Simulation summary

When the (010) surface of Sr2ZnGeN (P21/m) (7.5 Å film) is calculated with HISS (remark: doubtful), the calculated Eg is 0.26 eV. We ran MS-PBEl on neutral interstitial Hf (Hfᵢ) in hexagonal As1 Ga1 Hf4 N2 (P6̄m2, No. 187) (32-atom cell) and found that its DOS near EF (about ±0.4 eV) is 0.356 states/eV per atom. We ran r2SCAN+rVV10 on tetragonal strontium nickel tin antimonide (Sr₂Ni₄SnSb₃) (P4̄m2, No. 115) and found that its DOS near EF (about ±0.4 eV) is 0.556 states/eV per atom. When tetragonal titanium iridium boride (Ti₂Ir₆B) (P4/mmm, No. 123) is calculated with r2SCAN+SOC, the DOS near EF (about ±0.4 eV) is 0.366 states/eV per atom. We ran mTASK on neutral Ti on the Sc site (Ti_Sc) in orthorhombic lithium scandium titanium oxide (LiScTi₂O₆) (Pmc2₁, No. 26) (40-atom cell) and found that its net spin magnetic moment per cell is 1 Bohr magnetons and its max. atomic spin moment ms is 0.963 Bohr magnetons. We ran DFT (r2SCAN) on neutral Nb on the Ru site (Nb_Ru) (site 1 of 3) in triclinic Nb₂Ru₃Ni₃Al₄ intermetallic (P1, No. 1) (36-atom cell, from the pure elements) and found that its defect formation energy is 1.16 eV. When tetragonal IrPt₈ intermetallic (I4/mmm, No. 139) is calculated with PET-MAD-S 1.6 (machine-learned potential), the E_form is 0.04 eV/atom. We ran DFT (r2SCAN) on a neutral O vacancy (V_O) in rhombohedral calcium cobalt manganese oxide (Ca₃CoMnO₆) (R3̄c, No. 167) (44-atom cell) and found that its maximum host-atom displacement Δr_max is 0.158 Å.